Computed values

According to GGA-PBEsol, Pt5In in P2/m has a calculated band-gap energy of 0.00 eV.

At the AM05 level, Cs2K2GaI5 in C2 (remark: doubtful: it includes the strain energy of another functional's geometry) shows a formation enthalpy of -1.29 eV atom⁻¹.